Q: What does r2SCAN meta-GGA give for orthorhombic TiV3N4 (space group Cmmm) (no spin)?
A: The density is 6.04 g/cm³, the cohesive energy is 6.08 eV/atom and the states at Fermi level is 0.707 per eV per atom.

Task: estimate the r²SCAN+rVV10 result for orthorhombic ordered HgTe0.5Se0.5 (space group Cmmm).
Answer: density 7.54 g/cm³, energy above competing phases 67 meV/atom, cohesive energy 1.81 eV/atom and states at Fermi level 0.01 per eV per atom

Q: What does r2SCAN meta-GGA give for tetragonal YAu3O6 (space group I41/a)?
A: The density is 9.50 g/cm³, the energy above competing phases is -7 meV/atom and the cohesive energy is 4.26 eV/atom.

Task: estimate the r2SCAN meta-GGA result for triclinic Sr3BiO5 (space group P1).
Answer: density 5.66 g/cm³ and cohesive energy 4.78 eV/atom

Q: What does r²SCAN+rVV10 give for triclinic Zr2O4(CO2) (space group P-1)?
A: The density is 4.28 g/cm³, the energy above competing phases is 39 meV/atom and the cohesive energy is 7.04 eV/atom.

Q: What does r²SCAN+rVV10 give for cubic Sr3PbTe4 (space group Pm-3m)?
A: The density is 5.58 g/cm³, the energy above competing phases is 6 meV/atom and the cohesive energy is 4.00 eV/atom.

Q: What does r2SCAN meta-GGA give for orthorhombic MgGa2TiO6 (space group Imma)?
A: The density is 4.82 g/cm³, the energy above competing phases is 62 meV/atom and the cohesive energy is 5.52 eV/atom.

Task: estimate the r²SCAN+rVV10 result for monoclinic HfZnP (space group P21/m).
Answer: density 9.07 g/cm³, energy above competing phases 58 meV/atom, cohesive energy 4.88 eV/atom and states at Fermi level 0.26 per eV per atom

Q: What does r²SCAN+rVV10 give for trigonal Sc6Zr2S9 (space group P-31m)?
A: The density is 3.95 g/cm³, the energy above competing phases is 55 meV/atom, the cohesive energy is 5.92 eV/atom and the states at Fermi level is 0.41 per eV per atom.

Q: What does r²SCAN+rVV10 give for monoclinic ScGeF7 (space group P21)?
A: The density is 3.96 g/cm³ and the cohesive energy is 5.00 eV/atom.

Task: estimate the r²SCAN+U result for monoclinic VAs2O6 (space group P21).
Answer: density 4.10 g/cm³ and energy above competing phases 1 meV/atom

Q: What does r²SCAN+U give for orthorhombic HgNi3O4 (space group Pmmm)?
A: The density is 8.65 g/cm³, the energy above competing phases is 184 meV/atom and the states at Fermi level is 0.01 per eV per atom.

Task: estimate the r2SCAN meta-GGA result for hexagonal BaIr5B3 (space group P-6m2).
Answer: density 13.94 g/cm³, energy above competing phases 100 meV/atom, cohesive energy 6.56 eV/atom and states at Fermi level 0.46 per eV per atom

Task: estimate the r2SCAN meta-GGA result for cubic Mn3Sn (space group Pm-3m).
Answer: density 6.94 g/cm³, energy above competing phases -18 meV/atom, cohesive energy 3.29 eV/atom and states at Fermi level 0.51 per eV per atom

Q: What does r²SCAN+U give for monoclinic Ni2FeF7 (space group P21)?
A: The density is 4.36 g/cm³ and the energy above competing phases is 64 meV/atom.

Q: What does r²SCAN+rVV10 give for monoclinic ordered NiHf0.5Zr0.5S3 (space group C2/m)?
A: The density is 4.31 g/cm³, the energy above competing phases is 147 meV/atom and the cohesive energy is 5.23 eV/atom.

Q: What does r²SCAN+rVV10 give for NiSe2 (space group R-3m)?
A: The density is 6.00 g/cm³, the cohesive energy is 3.74 eV/atom and the states at Fermi level is 0.462 per eV per atom.
As measured, NiSe2 (Pa-3) has a density of 6.7948 g/cm³ (300 K).

Q: What does r²SCAN+rVV10 give for tetragonal zinc cyanamide (space group I-4m2)?
A: The density is 3.42 g/cm³ and the cohesive energy is 4.91 eV/atom.

Task: estimate the r2SCAN meta-GGA result for orthorhombic La2Yb2Te5 (space group Cmcm).
Answer: density 6.65 g/cm³, energy above competing phases 34 meV/atom, cohesive energy 4.41 eV/atom and states at Fermi level 0.54 per eV per atom

Q: What does r²SCAN+rVV10 give for orthorhombic Zn2Al2PN5 (space group Pna21)?
A: The density is 4.58 g/cm³, the energy above competing phases is -27 meV/atom and the cohesive energy is 4.90 eV/atom.

Task: estimate the r2SCAN meta-GGA result for orthorhombic Ti2SiO6 (space group P222).
Answer: density 3.17 g/cm³, energy above competing phases 33 meV/atom and cohesive energy 6.65 eV/atom

Task: estimate the r2SCAN meta-GGA result for cubic MgCo2Sn (space group Fm-3m).
Answer: density 7.54 g/cm³, energy above competing phases 134 meV/atom, cohesive energy 3.57 eV/atom and states at Fermi level 0.24 per eV per atom

Task: estimate the r2SCAN meta-GGA result for cubic ordered Zr0.5Ti0.5Mn (space group Fm-3m).
Answer: density 6.15 g/cm³, energy above competing phases 109 meV/atom, cohesive energy 4.23 eV/atom and states at Fermi level 1.64 per eV per atom

Task: estimate the r2SCAN meta-GGA result for FeN (space group P63mc).
Answer: density 5.24 g/cm³, energy above competing phases 27 meV/atom and cohesive energy 4.85 eV/atom